Simulation summary

Formula  Case  Functional  Remark  Result
amorphous oxide with a metal composition of In:Ga:Zn = 5:1:3  In atom (bonded to 5 O at 2.02 to 2.34 Å), defect-free, melt-quenched sample 5  r2SCAN  such values missed their lab check, which had only other elements; a learned potential made the glass  ¹¹⁵In NMR quadrupolar coupling parameter C_Q -339 MHz; η (EFG) 0.38
amorphous oxide with a metal composition of In:Ga:Zn = 4:1:1  In atom (bonded to 6 O; 3.62 Å from the defect) at an O vacancy (charge +2; the missing O was bonded to 3 In; nearest metals In at 2.3 Å, In at 2.4 Å, In at 2.8 Å, In at 3.6 Å and In at 3.6 Å)  HSE06 on r2SCAN geometries  such values missed their lab check, which had only other elements; a learned potential made the glass; includes a lasting rearrangement of the glass  ¹¹⁵In NMR quadrupolar coupling parameter C_Q 282 MHz
a-InGaO (In:Ga = 1:5)  In atom (bonded to 6 O at 2.11 to 2.43 Å), defect-free, melt-quenched sample 6  HSE06 on r2SCAN geometries  such values missed their lab check, which had only other elements; a learned potential made the glass  ¹¹⁵In NMR quadrupolar coupling parameter C_Q -163 MHz
amorphous In-Zn oxide (In:Zn = 5:1)  In atom (bonded to 5 O; 3.64 Å from the defect) at an O vacancy (charge +2; the missing O was bonded to 2 In and 1 Zn; nearest metals Zn at 2.3 Å, In at 2.3 Å, In at 2.5 Å, Zn at 3.0 Å and Zn at 3.1 Å)  LAK on r2SCAN geometries  such values missed their lab check, which had only other elements; a learned potential made the glass; the sign means little, as η is near 1  ¹¹⁵In NMR quadrupolar coupling parameter C_Q 150 MHz
amorphous oxide with a metal composition of In:Ga:Zn = 3:2:1  In atom (bonded to 4 O at 2.00 to 2.17 Å), defect-free, melt-quenched sample 8  r2SCAN  such values missed their lab check, which had only other elements; a learned potential made the glass  ¹¹⁵In NMR quadrupolar coupling parameter C_Q -435 MHz; η (EFG) 0.72
amorphous oxide with a metal composition of In:Ga:Zn = 3:1:1  In atom (bonded to 6 O; 3.24 Å from the defect) at interstitial H (charge +1; as a hydroxyl; nearest metals Ga at 2.4 Å, Zn at 2.4 Å, Zn at 2.7 Å, In at 3.0 Å and In at 3.2 Å)  HSE06 on r2SCAN geometries  such values missed their lab check, which had only other elements; a learned potential made the glass  ¹¹⁵In NMR quadrupolar coupling parameter C_Q 242 MHz
amorphous oxide with a metal composition of In:Ga:Zn = 2:1:1  In atom (with a share of the trapped electrons; neighbours O at 2.09, 2.10, 2.21, 2.32 and 2.49 Å; nearest metal In at 2.89 Å; 4.07 Å from the defect) at interstitial H (charge -1; as a hydroxyl; nearest metals Zn at 2.6 Å, In at 2.7 Å, In at 3.0 Å, In at 3.1 Å and In at 3.1 Å)  HSE06 on r2SCAN geometries  such values missed their lab check, which had only other elements; a learned potential made the glass; metals trap two of the electrons, and in HSE06 such forms are almost never as stable as charge +1; includes a lasting rearrangement of the glass  ¹¹⁵In NMR quadrupolar coupling parameter C_Q 279 MHz; η (EFG) 0.63
amorphous In-Ga-Zn oxide (In:Ga:Zn = 2:1:3)  In atom (bonded to 6 O; 2.82 Å from the defect) at interstitial H (charge -1; as a hydroxyl; nearest metals Zn at 2.3 Å, In at 2.5 Å, Zn at 2.6 Å, In at 2.8 Å and In at 2.8 Å)  LAK on r2SCAN geometries  such values missed their lab check, which had only other elements; a learned potential made the glass; it may ionize in a larger cell; metals trap two of the electrons, and in HSE06 such forms are almost never as stable as charge +1  ¹¹⁵In NMR quadrupolar coupling parameter C_Q 212 MHz
a-InZnO (In:Zn = 2:1)  In atom (with a share of the trapped electrons; neighbours O at 2.06, 2.13, 2.19 and 2.28 Å; nearest metal In at 2.78 Å; 1.75 Å from the defect) at an O vacancy holding one H (charge -1; as H on metal; the missing O was bonded to 3 In; nearest metals In at 1.7 Å, In at 1.9 Å, In at 2.2 Å, In at 3.3 Å and In at 3.7 Å)  r2SCAN  such values missed their lab check, which had only other elements; a learned potential made the glass; it may ionize in a larger cell; metals trap two of the electrons, and in HSE06 such forms are almost never as stable as charge +1; the sign means little, as η is near 1  ¹¹⁵In NMR quadrupolar coupling parameter C_Q -132 MHz; η (EFG) 0.86
a-InGaO (In:Ga = 1:2)  In atom (bonded to 6 O; to 5 O without the defect; 3.70 Å from the defect) at an O vacancy holding one H (charge -1; as H on metal; the missing O was bonded to 3 Ga; nearest metals Ga at 1.6 Å, Ga at 2.1 Å, Ga at 2.9 Å, In at 3.1 Å and In at 3.4 Å)  LAK on r2SCAN geometries  such values missed their lab check, which had only other elements; a learned potential made the glass; metals trap two of the electrons, and in HSE06 such forms are almost never as stable as charge +1; includes a lasting rearrangement of the glass  ¹¹⁵In NMR quadrupolar coupling parameter C_Q -250 MHz
amorphous oxide with a metal composition of In:Ga:Zn = 2:1:2  In atom (bonded to 5 O; 3.57 Å from the defect) at interstitial H (charge -1; as a hydroxyl; nearest metals In at 2.7 Å, Zn at 2.7 Å, Zn at 2.7 Å, Ga at 2.9 Å and Zn at 3.0 Å)  r2SCAN  such values missed their lab check, which had only other elements; a learned potential made the glass; metals trap two of the electrons, and in HSE06 such forms are almost never as stable as charge +1; includes a lasting rearrangement of the glass  ¹¹⁵In NMR quadrupolar coupling parameter C_Q 101 MHz; η (EFG) 0.67
a-InGaO (In:Ga = 1:1)  In atom (bonded to 5 O; 3.96 Å from the defect) at interstitial H (charge -1; as H on metal; nearest metals Ga at 1.7 Å, In at 1.9 Å, Ga at 2.9 Å, Ga at 3.0 Å and In at 3.5 Å)  LAK on r2SCAN geometries  such values missed their lab check, which had only other elements; a learned potential made the glass; usually not the lowest form at this charge  ¹¹⁵In NMR quadrupolar coupling parameter C_Q 286 MHz
a-InGaO (In:Ga = 3:1)  In atom (bonded to 5 O; 3.89 Å from the defect) at an O vacancy (charge +2; the missing O was bonded to 2 In and 1 Ga; nearest metals Ga at 2.3 Å, In at 2.5 Å, In at 2.5 Å, Ga at 2.6 Å and In at 2.9 Å)  HSE06 on r2SCAN geometries  such values missed their lab check, which had only other elements; a learned potential made the glass  ¹¹⁵In NMR quadrupolar coupling parameter C_Q -65 MHz
amorphous In-Ga-Zn oxide (In:Ga:Zn = 2:3:1)  In atom (bonded to 6 O; 3.26 Å from the defect) at interstitial H (charge -1; as H on metal; nearest metals Ga at 1.9 Å, Ga at 2.0 Å, In at 2.0 Å, Zn at 2.6 Å and In at 3.3 Å)  LAK on r2SCAN geometries  such values missed their lab check, which had only other elements; a learned potential made the glass; usually not the lowest form at this charge  ¹¹⁵In NMR quadrupolar coupling parameter C_Q -284 MHz
amorphous In-Ga-Zn oxide (In:Ga:Zn = 5:1:6)  In atom (bonded to 5 O at 2.05 to 2.31 Å), defect-free, quenched sample 5  HSE06 on r2SCAN geometries  such values missed their lab check, which had only other elements; a learned potential made the glass  ¹¹⁵In NMR quadrupolar coupling parameter C_Q -246 MHz
amorphous oxide with a metal composition of In:Ga:Zn = 1:2:1  In atom (bonded to 5 O; 3.12 Å from the defect) at an O vacancy (charge +2; the missing O was bonded to 2 In, 1 Ga and 1 Zn; nearest metals Ga at 2.1 Å, In at 2.3 Å, Zn at 2.6 Å, In at 3.1 Å and Zn at 3.3 Å)  r2SCAN  such values missed their lab check, which had only other elements; a learned potential made the glass  ¹¹⁵In NMR quadrupolar coupling parameter C_Q -357 MHz; η (EFG) 0.49
amorphous InGaZnO4  In atom (with a share of the trapped electrons; neighbours O at 2.06, 2.20 and 2.30 Å; nearest metal Zn at 2.64 Å; 3.51 Å from the defect) at interstitial H (charge -1; as a hydroxyl; nearest metals Ga at 2.6 Å, Ga at 2.7 Å, In at 2.9 Å, Ga at 3.0 Å and Ga at 3.4 Å)  LAK on r2SCAN geometries  such values missed their lab check, which had only other elements; a learned potential made the glass; metals trap two of the electrons, and in HSE06 such forms are almost never as stable as charge +1; includes a lasting rearrangement of the glass  ¹¹⁵In NMR quadrupolar coupling parameter C_Q 391 MHz; η (EFG) 0.83
amorphous In-Ga-Zn oxide (In:Ga:Zn = 10:1:1)  In atom (bonded to 6 O; 3.44 Å from the defect) at an O vacancy holding one H (charge -1; as H on metal; the missing O was bonded to 3 In and 1 Zn; nearest metals In at 2.1 Å, In at 2.1 Å, Zn at 2.2 Å, In at 2.6 Å and Zn at 3.7 Å)  HSE06 on r2SCAN geometries  such values missed their lab check, which had only other elements; a learned potential made the glass; it may ionize in a larger cell; metals trap two of the electrons, and in HSE06 such forms are almost never as stable as charge +1  ¹¹⁵In NMR quadrupolar coupling parameter C_Q 163 MHz
a-InGaO (In:Ga = 2:1)  In atom (bonded to 6 O at 2.04 to 2.48 Å), defect-free, melt-quenched sample 8  r2SCAN  such values missed their lab check, which had only other elements; a learned potential made the glass  ¹¹⁵In NMR quadrupolar coupling parameter C_Q -188 MHz; η (EFG) 0.28
a-InZnO (In:Zn = 1:2)  In atom (bonded to 6 O; 2.62 Å from the defect) at two interstitial H from a split H2 (charge 0; as one H on metal and a hydroxyl; the metals nearest to either H are Zn at 1.6 Å, Zn at 2.4 Å, Zn at 2.4 Å, Zn at 2.5 Å and In at 2.6 Å)  HSE06 on r2SCAN geometries  such values missed their lab check, which had only other elements; a learned potential made the glass; the sign means little, as η is near 1  ¹¹⁵In NMR quadrupolar coupling parameter C_Q 123 MHz
amorphous In2O3  In atom (bonded to 5 O; 3.35 Å from the defect) at interstitial H (charge -1; as H on metal; nearest metals In at 1.9 Å, In at 2.1 Å, In at 2.9 Å, In at 3.3 Å and In at 3.4 Å)  HSE06 on r2SCAN geometries  such values missed their lab check, which had only other elements; a learned potential made the glass; usually not the lowest form at this charge  ¹¹⁵In NMR quadrupolar coupling parameter C_Q 197 MHz
amorphous oxide with a metal composition of In:Ga:Zn = 1:4:1  In atom (bonded to 5 O; 3.75 Å from the defect) at interstitial H (charge -1; as H on metal; nearest metals Ga at 1.8 Å, In at 1.9 Å, Ga at 2.2 Å, Ga at 3.2 Å and Ga at 3.3 Å)  r2SCAN  such values missed their lab check, which had only other elements; a learned potential made the glass; usually not the lowest form at this charge; includes a lasting rearrangement of the glass  ¹¹⁵In NMR quadrupolar coupling parameter C_Q 280 MHz; η (EFG) 0.65
amorphous oxide with a metal composition of In:Ga:Zn = 1:3:6  In atom (bonded to 5 O; 2.95 Å from the defect) at an O vacancy holding one H (charge -1; as H on metal; the missing O was bonded to 3 In and 1 Zn; nearest metals In at 2.1 Å, Zn at 2.3 Å, In at 2.4 Å, In at 2.4 Å and In at 3.1 Å)  LAK on r2SCAN geometries  such values missed their lab check, which had only other elements; a learned potential made the glass; it may ionize in a larger cell; metals trap two of the electrons, and in HSE06 such forms are almost never as stable as charge +1  ¹¹⁵In NMR quadrupolar coupling parameter C_Q 153 MHz